Calculated properties

gaseous CrOF3, name: trifluorooxochromium / binary-encounter-Bethe (BEB) theory on G0W0 levels//ωB97X-D3(BJ) (remark: not checked against measurements) / maximum total electron ionization cross section σ_max 8.04 Å² / electron ionization (EI) cross-section peak energy 118 eV
gaseous TiCl3(O2CH), name: trichloro(formato)titanium / binary-encounter-Bethe (BEB) theory on G0W0 levels//ωB97X-D3(BJ) (remark: not checked against measurements) / maximum total electron ionization cross section σ_max 18.0 Å² / electron ionization (EI) cross-section peak energy 78 eV
gaseous Co(C2H4), name: (ethylene)cobalt / binary-encounter-Bethe (BEB) theory on G0W0 levels//ωB97X-D3(BJ) (remark: not checked against measurements; a ground state's spin is unsure; spin-contaminated) / maximum total electron ionization cross section σ_max 10.7 Å² / electron ionization (EI) cross-section peak energy 82 eV
gaseous PH(OH), name: hydrido(hydroxo)phosphorus / binary-encounter-Bethe (BEB) theory on Hartree-Fock orbitals with an ωB97M-V threshold (remark: this method missed its lab check) / maximum total electron ionization cross section σ_max 5.62 Å²
gaseous Be(OH)2, name: dihydroxoberyllium / binary-encounter-Bethe (BEB) theory on G0W0 levels//ωB97X-D3(BJ) (remark: this method missed its lab check) / maximum total electron ionization cross section σ_max 5.67 Å²
gaseous BiF5, name: bismuth pentafluoride / binary-encounter-Bethe (BEB) theory on G0W0 levels//ωB97X-D3(BJ) (remark: this method missed its lab check) / maximum total electron ionization cross section σ_max 9.17 Å²
gaseous AlH(nBu), name: butylhydridoaluminium / binary-encounter-Bethe (BEB) theory on Hartree-Fock orbitals with an ωB97M-V threshold (remark: this method missed its lab check) / maximum total electron ionization cross section σ_max 14.7 Å²
gaseous Rh(Me-amd)(C2H4), name: (N,N'-dimethylacetamidinato)(ethylene)rhodium / binary-encounter-Bethe (BEB) theory on G0W0 levels//ωB97X-D3(BJ) (remark: not checked against measurements) / maximum total electron ionization cross section σ_max 30.8 Å² / electron ionization (EI) cross-section peak energy 72 eV
gaseous GeMe3(tBu), name: (tert-butyl)trimethylgermane / binary-encounter-Bethe (BEB) theory on G0W0 levels//ωB97X-D3(BJ) (remark: this method missed its lab check) / maximum total electron ionization cross section σ_max 25.6 Å²
gaseous TaHF, name: fluorohydridotantalum / binary-encounter-Bethe (BEB) theory on G0W0 levels//ωB97X-D3(BJ) (remark: not checked against measurements; a ground state's spin is unsure) / maximum total electron ionization cross section σ_max 7.63 Å² / electron ionization (EI) cross-section peak energy 68 eV
gaseous Pb(OH)3, name: trihydroxolead / binary-encounter-Bethe (BEB) theory on G0W0 levels//ωB97X-D3(BJ) (remark: this method missed its lab check; too low, as an outer core shell is left out) / maximum total electron ionization cross section σ_max 10.2 Å²
gaseous Ph, name: phenyl radical / binary-encounter-Bethe (BEB) theory on G0W0 levels//ωB97X-D3(BJ) (remark: this method missed its lab check) / maximum total electron ionization cross section σ_max 13.7 Å²
gaseous Rh(NMe2), name: (dimethylamido)rhodium / binary-encounter-Bethe (BEB) theory on G0W0 levels//ωB97X-D3(BJ) (remark: not checked against measurements) / maximum total electron ionization cross section σ_max 18.0 Å² / electron ionization (EI) cross-section peak energy 70 eV
gaseous Ru(CO)3(PH3), name: tricarbonyl(phosphine)ruthenium / binary-encounter-Bethe (BEB) theory on G0W0 levels//ωB97X-D3(BJ) (remark: not checked against measurements) / maximum total electron ionization cross section σ_max 20.8 Å² / electron ionization (EI) cross-section peak energy 78 eV
gaseous Zn(SiCl3)Cl, name: chloro(trichlorosilyl)zinc / binary-encounter-Bethe (BEB) theory on Hartree-Fock orbitals with an ωB97M-V threshold (remark: this method missed its lab check) / maximum total electron ionization cross section σ_max 16.9 Å²
gaseous NH2Cl, name: chloroamine / binary-encounter-Bethe (BEB) theory on G0W0 levels//ωB97X-D3(BJ) (remark: this method missed its lab check) / maximum total electron ionization cross section σ_max 6.20 Å²